DFT results

GaYO3 [I4/mcm]
functional: GGA-PBEsol
remark: doubtful
hole mass (harmonic mean over directions): 1.691 m_e

TiRuIrAl [P4mm], at 9 GPa
functional: GGA-PBEsol
lowest optical phonon at the zone centre (negative if imaginary): 153.7 cm⁻¹